Calculated properties

CsMgInCl6 (P312) | r2SCAN+rVV10 shifted to the HSE06 gap | onset of direct absorption at 1 per μm: 5.41 eV | calculated onset above band gap: 0.05 eV | onset of direct absorption at 10 per μm: 5.69 eV | direct absorption at 589 nm: 0.00 per μm | efficiency of an ideal solar cell 0.5 μm thick by direct absorption: 0.0 %